Simulation summary

We ran r2SCAN on A15 V3As (space group Pm-3n) (+1.5% biaxial strain in (110), no Poisson relaxation) and found that its energy relative to the unstrained structure is 8.716 meV/atom and its average in-plane stress (tensile positive) is 6.902 GPa. When mohite (Cu2SnS3) (+2.4% biaxial strain in (001), no Poisson relaxation) is calculated with PBE, the energy relative to the unstrained structure is 10.39 meV/atom and the average in-plane stress (tensile positive) is 3.351 GPa.